Within ωB97M-V//ωB97X-D3(BJ), gaseous RhF4I2 (remark: a species has a lower, rearranged form) is found to have a ground-state spin multiplicity of 4.
gaseous Ru(SiCl3)F4 was studied in ωB97M-V//ωB97X-D3(BJ) (remark: a species has a lower, rearranged form), where its ground-state spin multiplicity equals 4.
Within ωB97M-V//ωB97X-D3(BJ), gaseous MnCp(CO)2(NH3)⁻ (in loosely held pieces, anion of: amminedicarbonyl(cyclopentadienyl)manganese) is found to have a ground-state spin multiplicity of 2.
Within ωB97M-V//ωB97X-D3(BJ), gaseous W(GeH2Cl)Cl4 is found to have a ground-state spin multiplicity of 2.
Within ωB97M-V//ωB97X-D3(BJ), gaseous Mo(EtCp)2 is found to have a ground-state spin multiplicity of 3.
Within ωB97M-V//ωB97X-D3(BJ), gaseous Mo(SiH2Br)Br3 is found to have a ground-state spin multiplicity of 3.
Within ωB97M-V//ωB97X-D3(BJ), gaseous MoH4 is found to have a ground-state spin multiplicity of 3.